When RbAmS2 (P63/mmc) is calculated with r2SCAN+rVV10, the D(EF) with spin-orbit interaction is 0.59 per eV per atom. We ran r2SCAN + SOC on Fr2NaAsF6 (Fm-3m) and found that its spin-splitting energy ΔE (VB) is 0.00 meV, its spin-splitting coefficient αVB is 0.00 eV Å, its conduction band spin-splitting energy is 0.00 meV and its k-linear conduction-band spin-splitting coefficient is 0.00 eV Å. We ran r2SCAN+rVV10 on CsKSeSiTe2 (#12) and found that its dNN(Si–Se) is 2.21 Å, its dNN(Si–Te) is 2.46 Å, its dNN(K–Se) is 3.27 Å and its dNN(Cs–Se) is 3.59 Å. When NdMoReO8 (P21/c) is calculated with r2SCAN shifted to the HSE06 gap, the n∞ is 1.91, the ε_inf is 3.67, the n(589 nm) is 1.96, the double refraction at long wavelengths is 0.020, the refractive-index anisotropy at 589 nm is 0.021 and the Abbe number is 29. When CaRuY3 (#11) is calculated with r2SCAN, the μ_Ru is -0.07 Bohr magnetons. We ran r2SCAN+rVV10 on C8H10Cl2N6Zn (#15) and found that its energy separation between the two highest valence bands is 0.00 eV. We ran r2SCAN on In2Mg2Ni (#72) and found that its volume-normalized absorption cross section of a small nanosphere in water (400–700 nm) is 14 μm²/μm³ and its volume-normalized absorption cross section of a small nanosphere in water (700–1350 nm) is 3.2 μm²/μm³. When Fe4HfIn (#216) is calculated with r2SCAN, the mean Hf Bader volume is 14.2 Å3, the mean Fe Bader volume is 13.7 Å3 and the mean In Bader volume is 17.9 Å3. When Sr2Ga2O5 (Pbca) is calculated with HSE06, the calculated minimum direct energy gap is 4.82 eV and the calculated Eg (with SOC) is 4.82 eV. When AuCa2Cu3Ga4 (#115) is calculated with r2SCAN, the Ca 3d PDOS at EF (states/eV/Ca atom) is 0.43, the Cu 3d PDOS at EF (states/eV/Cu atom) is 0.11, the Au 5d PDOS at EF (states/eV/Au atom) is 0.12, the Ga 4s PDOS at EF (states/eV/Ga atom) is 0.045 and the Ga 4p PDOS at EF (states/eV/Ga atom) is 0.56. When Cs3Pr2SmTe6 (#12) is calculated with r2SCAN+rVV10 shifted to the HSE06 gap, the n∞ is 2.48, the ε_inf is 6.13, the n(589 nm) is 2.81, the double refraction at long wavelengths is 0.132, the refractive-index anisotropy at 589 nm is 0.261 and the absorption threshold for vertical transitions at α = 1 μm⁻¹ is 2.59 eV. When Cl7Pu2Tl2 (#65) is calculated with r2SCAN+U, the magnetization M is 1.00 Bohr magnetons per atom. When AsAu2KS4 (#23) is calculated with r2SCAN+rVV10, the hole effective mass along the b axis is 0.36 m₀, the hole effective mass along c is 0.59 m₀ and the m*h,a is 1.7 m₀. We ran r2SCAN on CrHf2S6Tl2 (#12) and found that its Vzz(Tl) is -10.2 ×10²¹ V/m², its (Vxx − Vyy)/Vzz at the Tl site is 0.20, its Vzz(Cr) is 6.57 ×10²¹ V/m², its (Vxx − Vyy)/Vzz at the Cr site is 0.24, its magnitude of e²qQ/h at the Cr site is 23.8 MHz and its max. NQR freq. (Cr) is 12.0 MHz. We ran HSE06 on GeTe3Y4 (#65) and found that its calculated Eg (with SOC) is 0.00 eV. We ran r2SCAN on Sc8Cu2Ag (C2/m) and found that its Sc 3d PDOS at EF (states/eV/Sc atom) is 0.71, its Cu 3d PDOS at EF (states/eV/Cu atom) is 0.065 and its Ag 4d PDOS at EF (states/eV/Ag atom) is 0.061.